Calculated properties

Crystal & Symmetry & System & Method & Remark & Result & measured \\
\hline
wurtsalt ZnZrN2 & - & (11-20) slab, 6.5 Å film & r²SCAN & - & E_vac − E_CBM 2.0 eV & - \\
NdAl2Ge2 & P-3m1, No. 164 & (11-20) slab, 4.2 Å film & PBEsol & - & electron work function 3.8 eV & - \\
C & Fd-3m & neutral C vacancy, 54-atom cell, from the pure elements & Tersoff (force field) & - & defect formation enthalpy ΔHf 3.5 eV & C (graphite, P63/mmc): vacancy formation energy = 7 eV (experimental estimate) \\
Na2HgF4 & C2/m & (001) surface, 10.2 Å film & SevenNet-0 (machine-learned potential) & - & surface energy per unit area 0.2 J/m² & - \\
calcite-type iron(III) borate & - & neutral interstitial oxygen, 40-atom cell, from the pure elements & LDA & doubtful: it includes the strain energy of another functional's geometry & defect formation enthalpy ΔHf 2.2 eV & - \\
La5GaSe4 & I4/m, No. 87 & - & PBEsol & - & V/N 28 Å³/atom & - \\
Sc6Pd2Ga3Sn & I4mm, No. 107 & - & r2SCAN+D3(BJ) & - & V/N 19 Å³/atom & - \\
CrPd14Te & P4/mmm & neutral Pd vacancy (site 4 of 5), 32-atom cell, from the pure elements & HSE06 & doubtful: it includes the strain energy of another functional's geometry & defect formation enthalpy ΔHf 0.6 eV & - \\
GeAsSe & - & Si substituting for As in a sheet, 1 in 12 & r²SCAN & doubtful & substitution energy 1.4 eV & - \\
Ca3NbN3 & Cmcm, No. 63 & - & HSE06 & - & calculated largest Eg near the Fermi energy 1.224 eV; calculated E_LUMO − E_HOMO 1.224 eV & - \\
ZrNiSi & Imm2, No. 44 & (100) slab, 5.9 Å film & r²SCAN & - & ⟨dNN⟩ 2.423 Å; z_max − z_min of the slab's atomic positions 4.099 Å; shortest interatomic distance 2.238 Å & - \\
wolframite-type magnesium wolframate & - & strontium substituting for magnesium, 25% Sr & GW (G0W0 from r2SCAN) & - & calculated largest Eg near the Fermi energy 5.480 eV; calculated E_LUMO − E_HOMO 5.480 eV & undoped MgWO4 (wolframite, P2/c): band gap = 4.06 eV (direct, optical absorption) \\